DFT results

crystal & space group & system & method & result & experiment \\
\hline
tetragonal Ta$_5$Fe(110) surface & P4/mmm & thickness t = 9.0 Å & EAM (force field) & surface energy 2.05 J/m² & - \\
alpha-quartz GeO$_2$ & P3$_1$21 & selenium at the oxygen position, 16.7% Se substitution & HSE06 hybrid DFT & computed widest gap near the Fermi level 3.162 eV; computed gap between filled and empty levels 3.162 eV & undoped GeO2 (hexagonal, quartz type, P3121): band gap 6.6 eV \\